Simulation summary

According to RPBE on rescaled r2SCAN geometries, He bound to the Si vacancy in Ti<sub>5</sub>Si<sub>3</sub> (pentatitanium trisilicide) (P6<sub>3</sub>/mcm, no. 193) (2 Ti neighboring He, counting the cost of forming the Si vacancy, chemical potentials from gas-phase He and elemental Si) (remark: not checked against measurements) has a solution energy without ZPE correction of 5.23 eV and an energy of solution corrected for zero-point vibrations using r2SCAN frequencies of 5.31 eV.